Task: estimate the r2SCAN+U result for monoclinic Ni$_3$MgCa$_4$Si$_8$O$_{24}$ (No. 5).
Answer: C46 2.1 GPa

Task: estimate the r2SCAN result for tetragonal Ni$_{12}$SiSb$_3$ (No. 123).
Answer: mean Ni Bader volume 11.1 Å³, mean Si Bader volume 11.2 Å³ and mean Sb Bader volume 16.1 Å³

Q: What does r2SCAN give for Sr2Mg4InSn3 (P-4m2)?
A: The mean Sr Bader volume is 22.5 Å³, the mean Mg Bader volume is 8.4 Å³, the mean In Bader volume is 40.5 Å³ and the mean Sn Bader volume is 53.0 Å³.

Q: What does r2SCAN+rVV10 give for trigonal TbCaKBr$_6$ (No. 163)?
A: The average volume per atom is 35 Å³ per atom.

Q: What does r2SCAN give for monoclinic PaNaGeO$_5$ (No. 15)?
A: The average volume per atom is 15 Å³ per atom.

Task: estimate the r2SCAN result for orthorhombic Al$_6$Au$_2$Pt (No. 71).
Answer: absorptive part of the interband relative permittivity at 3 eV 4.3 and absorptive part of the interband relative permittivity at 5 eV 7.4

Q: What does r2SCAN give for monoclinic AuRb$_5$H$_4$ (No. 12)?
A: The r2SCAN E$_g$ w/o SOC is 2.72 eV.

Task: estimate the r2SCAN+rVV10 result for monoclinic TaOBr$_2$ (No. 12).
Answer: modulus of the oxygen nuclear quadrupole coupling e²Qq/h 1.03 MHz and highest O NQR frequency 0.309 MHz

Q: What does r2SCAN+rVV10 give for orthorhombic Bi$_2$K$_8$Te (No. 71)?
A: The average volume per atom is 41 Å³ per atom.

Q: What does r2SCAN give for monoclinic AmBaO$_3$ (No. 15)?
A: The ΔH$_f$ is -3.1 eV atom⁻¹.
Measurements on AmBaO3 (Pm-3m) find a formation enthalpy of -1544.6 kJ/mol, or -3.2017 eV/atom (298.15 K).

Task: estimate the r2SCAN result for trigonal Zn$_2$Au$_2$AgMg (No. 164).
Answer: absorptive part of the interband relative permittivity at 3 eV 6.3 and absorptive part of the interband relative permittivity at 5 eV 3.5

Task: estimate the r2SCAN result for monoclinic CuRhNi (No. 11).
Answer: intraband plasma frequency 5.14 eV, rms electron group velocity at E$_F$ 3.75 ×10⁵ m/s, interconnect figure of merit ρλ 8.08 ×10⁻¹⁶ Ω m², smallest principal plasma frequency 4.64 eV, plasma frequency along the direction where it is highest 5.72 eV and resistivity scaling figure of merit ρλ for the best axis 6.89 ×10⁻¹⁶ Ω m²

Q: What does r2SCAN+rVV10 shifted to the HSE06 gap give for Na3CePu2Se6 (C2/m)?
A: The calculated energy difference ΔE (absorption onset minus band gap) is 0.00 eV, the optical absorption edge at 10 μm⁻¹ (direct transitions only) is 4.18 eV, the optical absorption coefficient for vertical transitions at a wavelength of 589 nm is 0.00 per μm and the ideal solar cell efficiency η (thickness L = 0.5 μm, direct absorption) is 7.4 %.

Task: estimate the r2SCAN result for Pr5C2Cl9 (P-1).
Answer: energy separation between the two highest valence bands 0.00 eV

Q: What does r2SCAN give for tetragonal In$_2$Zn$_2$Ca (No. 139)?
A: The absorptive part of the interband relative permittivity at 3 eV is 17 and the absorptive part of the interband relative permittivity at 5 eV is 3.9.

Q: What does r2SCAN+rVV10 give for monoclinic Ba$_3$Se$_2$Br$_2$ (No. 12)?
A: The energy separation between the two highest valence bands is 0.00 eV.

Q: What does r2SCAN+rVV10 give for monoclinic ZnSr$_2$SbP (No. 11)?
A: The modulus of elasticity in shear is 21.6 GPa, the Young's modulus is 54.6 GPa, the Poisson's ratio is 0.26, the ρ is 4.40 g/cm3, the modulus of hydrostatic compression is 37.2 GPa and the universal anisotropy index A^U is 1.0.

Task: estimate the r2SCAN result for orthorhombic Pd$_2$Sr$_2$Ge$_3$ (No. 63).
Answer: intraband plasma frequency 2.64 eV, rms electron group velocity at E$_F$ 3.56 ×10⁵ m/s, interconnect figure of merit ρλ 27.2 ×10⁻¹⁶ Ω m², smallest principal plasma frequency 1.75 eV, plasma frequency along the direction where it is highest 3.08 eV and resistivity scaling figure of merit ρλ for the best axis 21.1 ×10⁻¹⁶ Ω m²

Task: estimate the r2SCAN result for tetragonal Ru$_2$NaP$_2$ (No. 139).
Answer: nearest-neighbour bond length d(Ru–P) 2.31 Å and nearest-neighbour bond length d(Na–P) 3.11 Å

Task: estimate the r2SCAN result for Y4Pd2Ga5 (P2/m).
Answer: lightness (L*) 79, color coordinate a* 0.00, CIELAB b* 6 and colour coordinate C* (CIELAB) 6

Q: What does r2SCAN+rVV10 give for rhombohedral IrPd$_3$Se$_8$ (No. 166)?
A: The unscreened Drude ħω_p is 2.21 eV, the lowest of the three principal unscreened plasma energies is 1.62 eV, the energy of the lowest-lying plasmon is 20.12 eV, the solar-weighted absorptance of an optically thick sample is 51 %, the visible light transmission (VLT) through a 10 nm film is 28 % and the bandwidth of hyperbolic dispersion is 0.00 eV.

Task: estimate the r2SCAN result for hexagonal Al$_3$PdMg$_2$ (No. 194).
Answer: lightness (L*) 86, color coordinate a* 1, CIELAB b* 1 and colour coordinate C* (CIELAB) 1

Task: estimate the r2SCAN result for orthorhombic Zn$_3$Sr$_3$Si$_2$ (No. 63).
Answer: EFG tensor eigenvalue V$_{zz}$ for Si 2.41 ×10²¹ V/m² and η of the EFG at Si 0.02

Q: What does r2SCAN give for NdNi2Sb2 (I4/mmm)?
A: The nearest-neighbour bond length d(Ni–Sb) is 2.48 Å and the nearest-neighbour bond length d(Nd–Sb) is 3.39 Å.

Task: estimate the r2SCAN result for tetragonal CuPt$_3$Ca$_2$Sb$_4$ (No. 115).
Answer: calculated bandgap 0.0 eV

Q: What does r2SCAN+rVV10 shifted to the HSE06 gap give for hexagonal Pb$_2$CaP$_2$ (No. 194)?
A: The ordinary-ray index of refraction at a wavelength of 589 nm is 4.24 and the c-axis refractive index at 589 nm is 3.41.

Task: estimate the r2SCAN result for WFeGe (F-43m).
Answer: nearest-neighbour bond length d(Fe–Ge) 2.42 Å and nearest-neighbour bond length d(W–Fe) 2.42 Å

Q: What does r2SCAN give for Cs2ThO3 (C2/m)?
A: The electron effective mass is 0.77 mₑ.

Q: What does r2SCAN+rVV10 give for triclinic C$_{30}$H$_{28}$Cl$_2$N$_4$O$_2$Pt (No. 2)?
A: The nearest-neighbour bond length d(H–C) is 1.08 Å, the nearest-neighbour bond length d(N–C) is 1.29 Å, the nearest-neighbour bond length d(C–O) is 1.35 Å, the C–C nearest-neighbor distance is 1.39 Å, the nearest-neighbour bond length d(N–Pt) is 2.00 Å and the nearest-neighbour bond length d(Pt–Cl) is 2.31 Å.

Task: estimate the r2SCAN result for orthorhombic Zn$_5$Ba$_2$Ge$_3$ (No. 72).
Answer: ΔH$_f$ -0.4 eV atom⁻¹

Task: estimate the r2SCAN result for rhombohedral TaZr$_4$Sc$_3$N$_8$ (No. 166) (remark: metallic, and in good metals electrons carry most of the heat).
Answer: bulk/shear modulus ratio 1.48, longitudinal sound velocity 8.25 km/s, transverse sound velocity 4.92 km/s, average sound speed v$_{avg}$ 5.45 km/s, Debye temperature (Θ$_D$) 718 K and theoretical minimum κ$_L$ 2.0 W/m·K

Task: estimate the r2SCAN result for tetragonal CuPd$_2$Y (No. 139).
Answer: reflectance trough wavelength 610 nm and R at the reflectance dip 46 %